Calculations on Au1 Ga1 Mg3 (space group C2/m) with r2SCAN yield an unscreened Drude plasma energy of 6.07 eV, a smallest principal Drude plasma energy ħω_p of 4.54 eV, a lowest plasmon energy of 11.39 eV, a Q<sub>LSP</sub> (−ε′/ε″) at 633 nm of 0.58, a solar-weighted absorptance of an optically thick sample of 23 % and a daylight transmission at 10 nm thickness of 18 %.
Calculations on Cu5 Zn4 (space group I4/mmm) with r2SCAN yield an unscreened Drude plasma energy of 9.48 eV, a smallest principal Drude plasma energy ħω_p of 9.36 eV, a lowest plasmon energy of 12.22 eV, a Q<sub>LSP</sub> (−ε′/ε″) at 633 nm of 6.8, a solar-weighted absorptance of an optically thick sample of 17 % and a daylight transmission at 10 nm thickness of 50 %.
With r2SCAN, we obtain for Y2IrB10 (space group Pbam) an unscreened Drude plasma energy of 3.44 eV, a smallest principal Drude plasma energy ħω_p of 2.92 eV, a solar-weighted absorptance of an optically thick sample of 60 %, a daylight transmission at 10 nm thickness of 39 % and an avg. Im ε<sub>inter</sub> for λ from 800 to 2500 nm of 9.3.
Calculations on La3 Rh4 Sb4 (space group Immm) with r2SCAN yield an unscreened Drude plasma energy of 2.36 eV, a smallest principal Drude plasma energy ħω_p of 2.19 eV, a lowest plasmon energy of 13.68 eV, a solar-weighted absorptance of an optically thick sample of 52 %, a daylight transmission at 10 nm thickness of 28 % and a width of the hyperbolic region of 0.00 eV.
Calculations on Ga4 Pt3 Ru1 Y2 (space group P-4m2) with r2SCAN yield an unscreened Drude plasma energy of 4.39 eV, a smallest principal Drude plasma energy ħω_p of 3.41 eV, a lowest plasmon energy of 14.43 eV, a Q<sub>LSP</sub> (−ε′/ε″) at 633 nm of 0.12, a solar-weighted absorptance of an optically thick sample of 40 % and a daylight transmission at 10 nm thickness of 26 %.
Calculations on Hg1 Se8 Sn4 (space group R-3m) with r2SCAN+rVV10 yield an unscreened Drude plasma energy of 3.51 eV, a smallest principal Drude plasma energy ħω_p of 2.86 eV, a lowest plasmon energy of 1.31 eV, a photon-energy span of the clear window above the plasmon of 0.00 eV, a solar-weighted absorptance of an optically thick sample of 65 % and a daylight transmission at 10 nm thickness of 55 %.
With r2SCAN, we obtain for V5Ru2 (space group C2/m) an unscreened Drude plasma energy of 5.12 eV, a smallest principal Drude plasma energy ħω_p of 4.92 eV, a lowest plasmon energy of 10.57 eV, a solar-weighted absorptance of an optically thick sample of 36 %, a daylight transmission at 10 nm thickness of 12 % and a width of the hyperbolic region of 0.00 eV.
Calculations on Sc4AuAl3 (space group P4/mmm) with r2SCAN yield an unscreened Drude plasma energy of 3.22 eV, a smallest principal Drude plasma energy ħω_p of 2.34 eV, a lowest plasmon energy of 13.90 eV, a Q<sub>LSP</sub> (−ε′/ε″) at 633 nm of 0.11, a solar-weighted absorptance of an optically thick sample of 43 % and a daylight transmission at 10 nm thickness of 23 %.
With r2SCAN, we obtain for Cs1 F9 Zn3 (space group P6/mmm) an unscreened Drude plasma energy of 2.63 eV, a smallest principal Drude plasma energy ħω_p of 2.37 eV, a lowest plasmon energy of 2.61 eV, a photon-energy span of the clear window above the plasmon of 6.25 eV, a Q<sub>LSP</sub> (−ε′/ε″) at 633 nm of 0.45 and a solar-weighted absorptance of an optically thick sample of 51 %.
With r2SCAN, we obtain for Cu1 Ga1 Pd2 (space group I4/mmm) an unscreened Drude plasma energy of 7.14 eV, a smallest principal Drude plasma energy ħω_p of 6.20 eV, a Q<sub>LSP</sub> (−ε′/ε″) at 633 nm of 0.39, a solar-weighted absorptance of an optically thick sample of 34 %, a daylight transmission at 10 nm thickness of 32 % and a width of the hyperbolic region of 0.00 eV.
With r2SCAN, we obtain for Ag1 Pd2 Sc1 (space group P4/mmm) an unscreened Drude plasma energy of 2.64 eV, a smallest principal Drude plasma energy ħω_p of 2.42 eV, a lowest plasmon energy of 9.21 eV, a solar-weighted absorptance of an optically thick sample of 42 %, a daylight transmission at 10 nm thickness of 13 % and a width of the hyperbolic region of 0.00 eV.
With r2SCAN, we obtain for TbSnGe (space group Cmcm) an unscreened Drude plasma energy of 5.23 eV, a smallest principal Drude plasma energy ħω_p of 3.23 eV, a lowest plasmon energy of 14.82 eV, a Q<sub>LSP</sub> (−ε′/ε″) at 633 nm of 0.10, a solar-weighted absorptance of an optically thick sample of 41 % and a daylight transmission at 10 nm thickness of 28 %.
Calculations on Al8 Hf3 Sc1 (space group R3m) with r2SCAN yield an unscreened Drude plasma energy of 2.52 eV, a lowest plasmon energy of 16.61 eV, a solar-weighted absorptance of an optically thick sample of 40 %, a daylight transmission at 10 nm thickness of 13 %, a width of the hyperbolic region of 0.00 eV and an avg. Im ε<sub>inter</sub> for λ from 800 to 2500 nm of 38.
With r2SCAN, we obtain for Ag3 Ga1 Sc4 (space group P4/mmm) an unscreened Drude plasma energy of 4.05 eV, a smallest principal Drude plasma energy ħω_p of 3.21 eV, a lowest plasmon energy of 11.85 eV, a Q<sub>LSP</sub> (−ε′/ε″) at 633 nm of 0.27, a solar-weighted absorptance of an optically thick sample of 44 % and a daylight transmission at 10 nm thickness of 40 %.
With r2SCAN, we obtain for TbNiIn (space group P-62m) an unscreened Drude plasma energy of 3.67 eV, a smallest principal Drude plasma energy ħω_p of 2.99 eV, a lowest plasmon energy of 13.86 eV, a solar-weighted absorptance of an optically thick sample of 44 %, a daylight transmission at 10 nm thickness of 22 % and a width of the hyperbolic region of 0.00 eV.
With r2SCAN, we obtain for Au5 Sr1 Y4 (space group P4/mmm) an unscreened Drude plasma energy of 4.52 eV, a smallest principal Drude plasma energy ħω_p of 3.06 eV, a lowest plasmon energy of 11.90 eV, a Q<sub>LSP</sub> (−ε′/ε″) at 633 nm of 0.70, a solar-weighted absorptance of an optically thick sample of 37 % and a daylight transmission at 10 nm thickness of 55 %.